First-principles data

Within PBE0@PBE, the (11-20) surface of AlBAs2 [R3m] (5.5 Å film) is found to have a calculated direct band gap of 1.804 eV.

the RuRhAl₂ (110) surface [P4/mmm] (10.5 Å slab) was studied in PET-OMat-S (machine-learned potential), where its γ_surf equals 2.0 J/m².

BaPt₅ [P6/mmm] was studied in PBE, where its average volume per atom equals 20 Å3/atom.

the AlInO₃ (11-20) surface [R3c] (7.8 Å slab) was studied in PBE+D3(BJ), where its CBM depth below vacuum equals 5.0 eV.

Within HSE06, Ga on the Mg site (site 2 of 2) in triclinic Mg₂B₂O₅ (12.5% Ga-doped) is found to have a calculated maximum gap around the Fermi energy of 4.328 eV and a calculated energy gap between occupied and unoccupied states of 0.000 eV.

GeSb2Te4 [R-3m] was studied in PBEsol, where its average volume per atom equals 29 Å3/atom.

Fe2Co3 [I4/mmm] was studied in MACE-MPA-0 (machine-learned potential), where its average volume per atom equals 12 Å3/atom.

A 2D sheet of WSSe [R3m] (1-layer) was studied in MACE-MPA-0+D3(BJ) (machine-learned potential), where its cleaving energy equals 0.5 J/m².

A neutral S vacancy (next to 2 V and 1 W) in a sheet of WVS₄ (36 atoms/cell) was studied in PBEsol, where its distance between the outermost atomic planes equals 3.117 Å, its average outward relaxation of the first-neighbor shell around the defect equals 0.184 Å and its maximum host-atom displacement equals 0.474 Å.

Within LDA, the Mn₃Pt (0001) surface [P6₃/mmc] (4.0 Å slab) (remark: doubtful) is found to have a Fermi-level density of states of 1.288 states/eV per atom.

the InGaAsSb (11-20) surface [R3m] (4.3 Å slab) was studied in PBE, where its CBM depth below vacuum equals 3.5 eV.

the TaWN₂ (100) surface [Imm2] (4.4 Å slab) was studied in PBEsol, where its electron work function equals 3.9 eV.